crystal & symmetry & method & bulk modulus [GPa] \\
\hline
Ag$_4$Mn & #87 & r²SCAN & 102 \\
Ba3C6F5 & P3m1 & r²SCAN & 91 \\
Y$_4$AsS$_3$ & #139 & r²SCAN & 94 \\
MgK$_2$H$_4$ & #139 & r2SCAN+rVV10 & 26 \\